Computed values

Within r2SCAN+rVV10, a substrate-free HfO<sub>2</sub> film with a thickness of 2 cation layers, cut parallel to the (100) plane of the polar Pca21 crystal (polar axis c, in-plane lattice relaxed, with areas as cut, bare) (remark: not checked against measurements; the film left that phase as it relaxed, and what it became depends on the search) is found to have an eff. coordination no., cation layer 1 from the surface, avg. of both faces of 4.9.

A surface O atom (bonded to H and 2 Al, and to Ge of the adsorbate; donating 2 H bonds to O; 0.1 Å above the adsorbate-free surface's top heavy atom) beside intact adsorbed GeH2 on (0001)-oriented α-Al<sub>2</sub>O<sub>3</sub> with its surface hydroxylated to 15.3 bridging OH per nm² (coverage 0.73 per nm²) was studied in r2SCAN+rVV10, where its O-H bond distance equals 0.99 Å, its shortest O–Al bond equals 1.89 Å, its length of the longest oxygen–aluminum bond equals 2.07 Å, its distance from surface O to the bonded Ge atom of the adsorbate equals 2.06 Å and its r(H···O) of the shortest donated H-bond equals 2.01 Å.

Within transition-state theory on RPBE with PBEsol's prefactor, a single Ru adatom at an Ge-decorated B step of Ru(0001) (triangular microfacet, Ge in every third edge site) (remark: the same calculation in r2SCAN+rVV10 missed its lab check on barriers; the adatom is metastable, as it's lower once it enters or rearranges the surface; functionals disagree on its spin; the added element's arrangement is assumed) is found to have a jump rate per path parallel to the step at its foot, 25 °C of 18 s⁻¹, a jump rate per path parallel to the step at its foot, 100 °C of 2900 s⁻¹, a jump rate per path parallel to the step at its foot, 250 °C of 950000 s⁻¹ and a jump rate per path parallel to the step at its foot, 400 °C of 2.3e+07 s⁻¹.

Within DFT-r2SCAN, off-center H_Si in WSi<sub>2</sub> (I4/mmm) is found to have a defect relaxation volume (225-site supercell) of -1.8 Å^3, a distance from the point-defect atom to the closest tungsten atom of 1.76 Å, an off-centre displacement of the H defect atom from its site of 0.88 Å and a Bader charge on the H point-defect atom of -0.29 e.

Within rev-vdW-DF2, solid C11H23PSi (SMILES C[Si](C)(C)P1C2CCCC1CCC2) (molecular crystal, space group P21/c, 4 formula units per primitive cell) is found to have a mean Si-P bond length of 2.286 Å, a mean Si-C bond length of 1.891 Å, a shortest intermolecular H···H distance of 2.16 Å, a closest intermolecular P···H contact of 2.93 Å and a closest intermolecular C···H contact of 2.82 Å.

Within r2SCAN+rVV10, a Cl atom (bonded to Ta; Cl-Ta 2.29 Å; one of 2 alike) of intact adsorbed TaCl5 on OH-terminated amorphous InGaZnO<sub>4</sub> (6.9 OH nm⁻²) (coverage 0.86 per nm²) (remark: one small patch, and a learned potential made the glass; the surface is metastable, as it has a lower form; at best metastable, as a reacted form is lower; a bond of the surface opens) is found to have a vertical position with respect to the top non-H surface atom prior to adsorption of 2.8 Å.

Si-terminated fluorite NiSi2(111) roughened by 0.25 monolayer of its own atoms on random lattice sites (mean of 2 samples, cut with its top layer 0.78 Å above the next (Ni) layer, 151 Å² surface cell) was studied in DFT-r2SCAN (remark: not checked against measurements), where its fraction of reflected electrons with conserved in-plane wavevector equals 0.68 and its proportion of electrons scattered into another band on reflection equals 0.31.

a 5-layer stack of WS2 in AbA CaC AbA CaC AbA stacking (sites lettered from the bottom, anions in capitals) was studied in r2SCAN+rVV10 (remark: not checked against measurements), where its average electrostatic potential at the atoms of layer 2 relative to those of layer 1 (layers numbered from the bottom) equals 60.4 mV, its 2D electron density gained by layer 2 from layer 1 beneath it equals -1.73 ×10¹² cm⁻², its average electrostatic potential at the atoms of layer 3 relative to those of layer 2 (layers numbered from the bottom) equals -53.9 mV, its 2D electron density gained by layer 3 from layer 2 beneath it equals 1.73 ×10¹² cm⁻², its average electrostatic potential at the atoms of layer 4 relative to those of layer 3 (layers numbered from the bottom) equals 53.9 mV and its 2D electron density gained by layer 4 from layer 3 beneath it equals -1.73 ×10¹² cm⁻².